First-principles data

Task: estimate the PET-OMat-S (machine-learned potential) result for orthorhombic GePtS2Se2 (Imm2).
Answer: B0 46 GPa

Task: estimate the PET-OMat-S (machine-learned potential) result for monoclinic NaHgI3 (C2/m).
Answer: B0 10 GPa

Task: estimate the SevenNet-0 (machine-learned potential) result for tetragonal Li2HgPbO4 (I-42m) (remark: doubtful: it relaxed to a cell whose proportions differ from the given one's by over 8%).
Answer: B0 56 GPa

Q: What does PBEsol give for triclinic ordered Pt5Si0.5Ge0.5 (P-1) (remark: doubtful: it relaxed to a cell whose proportions differ from the given one's by over 8%)?
A: The B0 is 239 GPa.

Task: estimate the MACE-MPA-0 (machine-learned potential) result for Hf4AsC2S (P-6m2).
Answer: B0 172 GPa

Q: What does PBEsol give for rhombohedral Na2InRhCl6 (R3)?
A: The B0 is 17 GPa.

Task: estimate the PBEsol result for tetragonal MgYZr2C (P4/mmm).
Answer: B0 104 GPa

Q: What does PBEsol give for orthorhombic SrLaIr4Ge4 (Cmmm)?
A: The B0 is 133 GPa.